{"formula": "2H graphite (C)", "case": "2D form, 1 layer", "xc": "r²SCAN+rVV10", "cleavage energy Ecl [J/m^2]": 0.37}
{"formula": "rocksalt ZrN", "case": "(110) facet, 8.1 Å film", "xc": "LDA (VWN)", "remark": "doubtful: it includes the strain energy of another functional's geometry", "specific surface energy [J/m^2]": 3.08}
{"formula": "Hg3Li", "case": "(0001) thin film, about 7 Å thick, with Au for the outermost Hg", "xc": "AM05", "E_vac − EF [eV]": 4.17}
{"formula": "Au", "xc": "GGA-PBE", "VRH Poisson's ratio": 0.433, "polycrystalline longitudinal sound velocity [km s⁻¹]": 3.073, "transverse wave speed cT in a polycrystalline solid [km s⁻¹]": 1.058, "elastic-constant Debye temperature TD [K]": 137.0, "experimental value": "Poisson's ratio = 0.422 (cast), longitudinal speed of sound = 3240 m/s (293 K, hard drawn), transverse speed of sound = 1220 m/s, Debye temperature = 162 K (0 K, from elastic constants)"}
{"formula": "Al5Co2", "sg": "P63/mmc", "case": "silicon on the aluminum site (Si_Al) (next to 10 Al and 3 Co), 1 in 20", "xc": "LDA", "remark": "doubtful: it includes the strain energy of another functional's geometry", "substitution energy [eV]": 0.39}
{"formula": "Li2CuO2", "sg": "C2/m", "xc": "LDA", "remark": "doubtful", "DOS within ~0.4 eV of EF [states/eV per atom]": 0.442}
{"formula": "CaPbMo2O8", "sg": "I-4", "case": "Cl substituting for O (site 1 of 2), 12.5% Cl", "xc": "GGA-PBEsol", "net spin magnetisation per cell [μB]": 1, "largest atomic spin magnetic moment [μB]": 0.365}
{"formula": "Mo6W", "sg": "C2/m", "xc": "GGA-PBE", "closest atom–atom distance [Å]": 2.735}
{"formula": "ordered Ge1.5Si1.5N4", "sg": "Pm", "case": "oxygen on the nitrogen site (O_N) (site 4 of 8), 6.25% O", "xc": "GGA-PBEsol", "lattice parameter a [Å]": 7.876, "unit-cell edge length b [Å]": 2.988, "unit cell dimension c [Å]": 8.019, "mean dopant–neighbour distance over the 3 closest atoms [Å]": 1.889, "relative change in volume per atom [%]": 1.974}
{"formula": "ordered AlP0.5As0.5", "sg": "R3m", "case": "(11-20) facet, 3.9 Å film", "xc": "r²SCAN", "calculated energy band gap [eV]": 2.41}
{"formula": "δ-TiCu", "sg": "P4/mmm", "xc": "GGA-PBEsol", "DOS within ~0.4 eV of EF [states/eV per atom]": 1.153}
{"formula": "YAgCs2F6", "sg": "Fm-3m", "case": "neutral antisite yttrium on the silver sublattice (Y_Ag), 40-atom cell", "xc": "HSE", "net spin magnetisation per cell [μB]": 0.000, "largest atomic spin magnetic moment [μB]": 0.000}